DFT results

HSEsol run on TaPd9Zn2 (P4/mmm), neutral Pd vacancy (site 1 of 4), 48-atom cell finished: D(E) averaged from about 0.4 eV below to about 0.4 eV above EF = 0.482 states/eV per atom
HSE06 run on BaSrSnO4 (Cmcm, orthorhombic) finished: average volume per atom = 15.6 Å3/atom